Calculated properties

crystal, system, method, remark, result
added Zn atom in a-TaN, "initial guess: largest voids, structure relaxed, mean across sites", DFT-r2SCAN, this method missed its lab check; a learned potential made the glass; the glass settled further at some sites; single hops understate the barrier to diffusion, "lowest barrier for a single hop 1.39 eV; solution energy at the saddle point of the lowest-barrier hop, relative to bulk Zn 2.70 eV"
an extra Ru atom in amorphous Ta4N, "relaxed from the largest voids, mean over sites", PBEsol on r²SCAN geometries, the same calculation in r2SCAN missed its lab check; a learned potential made the glass; single hops understate the barrier to diffusion, "lowest barrier for a single hop 1.89 eV; solution energy at the saddle point of the lowest-barrier hop, relative to bulk Ru 1.28 eV"
added Sb atom in a-WN, "initial guess: largest voids, structure relaxed, mean across sites", RPBE on r²SCAN geometries, the same calculation in r2SCAN missed its lab check; a learned potential made the glass; a lower path may be missing; the glass settled further at some sites; single hops understate the barrier to diffusion, "lowest barrier for a single hop 2.35 eV; solution energy at the saddle point of the lowest-barrier hop, relative to bulk Sb 4.43 eV"
added B atom in a-W₂N, "initial guess: largest voids, structure relaxed, mean across sites", RPBE on r²SCAN geometries, the same calculation in r2SCAN missed its lab check; a learned potential made the glass; the glass settled further at some sites; other atoms move most in some hops; some hops don't start from their lowest state; a lower path may be missing; single hops understate the barrier to diffusion, "lowest barrier for a single hop 1.07 eV; solution energy at the saddle point of the lowest-barrier hop, relative to bulk B 1.36 eV"
added Rh atom in a-Ta₃₉Al₁₄N₄₇, "initial guess: largest voids, structure relaxed, mean across sites", PBEsol on r²SCAN geometries, the same calculation in r2SCAN missed its lab check; a learned potential made the glass; a lower path may be missing; single hops understate the barrier to diffusion, "lowest barrier for a single hop 1.31 eV; solution energy at the saddle point of the lowest-barrier hop, relative to bulk Rh 1.94 eV"
added Mg atom in a-Ta₅₀Si₂₀N₃₀, "initial guess: largest voids, structure relaxed, mean across sites", PBEsol on r²SCAN geometries, the same calculation in r2SCAN missed its lab check; a learned potential made the glass; other atoms move most in some hops; single hops understate the barrier to diffusion, "lowest barrier for a single hop 1.48 eV; solution energy at the saddle point of the lowest-barrier hop, relative to bulk Mg 2.28 eV"
added Ag atom in a-Ti₃₅Al₁₅N₅₀, "initial guess: largest voids, structure relaxed, mean across sites", PBEsol on r²SCAN geometries, the same calculation in r2SCAN missed its lab check; a learned potential made the glass; single hops understate the barrier to diffusion, "lowest barrier for a single hop 1.60 eV; solution energy at the saddle point of the lowest-barrier hop, relative to bulk Ag 3.09 eV"
an extra Cu atom in amorphous W36Si14N50, "relaxed from the largest voids, mean over sites", RPBE on r²SCAN geometries, the same calculation in r2SCAN missed its lab check; a learned potential made the glass; the glass settled further at some sites; single hops understate the barrier to diffusion, "lowest barrier for a single hop 0.73 eV; solution energy at the saddle point of the lowest-barrier hop, relative to bulk Cu 1.48 eV"